{"compound": "cubic silicon", "space_group": "Fd3̄m, No. 227", "system": "substitutional Re on the Si site at a perfect 60° dislocation, Burgers vector 1/2⟨110⟩, line along ⟨110⟩, glide plane (111), core structure: glide set, with a 5/7 ring and its core atoms paired along the line, one defect per 15.4 Å of line", "method": "dielectric-dependent r²SCAN hybrid on r²SCAN geometries", "remark": "the same calculation in r2SCAN missed its lab check", "binding energy to the dislocation in charge state -1 (positive = attractive) [eV]": 0.96}
{"compound": "hexagonal silicon carbide", "space_group": "P6₃mc, No. 186", "system": "Si-site C at the C core of the vacancy-type Frank partial dislocation, 4H, 1/4[0001] Burgers vector, ⟨11-20⟩ line, (0001) fault, lowest core configuration found, one defect per 12.3 Å of dislocation line", "method": "HSE06 on r²SCAN geometries", "remark": "the same calculation in r2SCAN missed its lab check in Si", "binding energy to the dislocation (positive = attractive) at a Fermi level 0.74 eV above the VBM [eV]": 2.91, "binding energy to the dislocation (positive = attractive) at a Fermi level 2.27 eV above the VBM [eV]": 2.03}